r²SCAN+rVV10 run on AgTlS₃ [No. 62] finished: mean Bader basin volume (Tl) = 27.3 Å³, mean Bader basin volume (Ag) = 22.1 Å³, mean Bader basin volume (S) = 23.1 Å³
r²SCAN + spin-orbit coupling run on Cs₂NaN₃H₆ [No. 84] finished: valence spin splitting = 0.00 meV, valence spin splitting coefficient α = 0.00 eV Å, conduction spin splitting = 0.00 meV, conduction spin splitting coefficient α = 0.00 eV Å
r²SCAN+U run on CoAm₂S₂O₁₄Te₂ [No. 2] finished: net moment = 0.43 μB/atom
r²SCAN run on Zn₂Co₃Ta [No. 65] finished: theoretical band gap with spin-orbit coupling = 0.00 eV
r²SCAN+rVV10 run on ZrTaS4 [P2/m] finished: states at the Fermi level per eV per atom of its element (Zr 4d) = 0.52, states at the Fermi level per eV per atom of its element (Ta 5d) = 0.94, states at the Fermi level per eV per atom of its element (S 3p) = 0.13
r²SCAN run on ScPrS₃ [No. 62] (remark: 4f levels left out) finished: energy above hull = 0.0 meV/atom, density = 4.15 g/cm³
HSE06 run on BiSr₂SbO₆ [No. 12] finished: theoretical least direct gap = 4.00 eV, theoretical band gap with spin-orbit coupling = 2.86 eV, theoretical least direct gap with spin-orbit coupling = 3.72 eV
r²SCAN run on SrZnCmRuO6 [Pc] finished: net moment = 0.00 μB per formula unit